Computed values

normal Si–Si bond plus one extra N atom near the interface of SiO$_{2}$ with Si$_{0.75}$Ge$_{0.25}$(001) pseudomorphically strained to Si, Si$_{0.75}$Ge$_{0.25}$ side of interface 1, d = 1.6 Å by DFT (r2SCAN) (remark: one site in one model; the defect moves or rebonds away from this site; its rebonding leaves an atom further out short of a bond; the same calculation in HSE06 missed its lab check) → transition level above valence band of Si0.75Ge0.25 (+1/-1) 0.44 eV
near-interfacial H_i defect in a heterostructure of HfO$_{2}$/SiO$_{2}$ on Si$_{0.75}$Ge$_{0.25}$(001) epitaxially strained to Si, 0.3 Å into the amorphous SiO2 from interface 4, the lower (001) face of Si0.75Ge0.25 against SiO2, bonded to 1 O at charge +1, bonded to 1 Si at charge -1 by DFT (r2SCAN) (remark: one site in one model; one charge is only metastable; not converged with the cell's size; its depth differs with its charge; the same calculation in HSE06 missed its lab check) → transition level above valence band of Si0.75Ge0.25 (+1/-1) -0.12 eV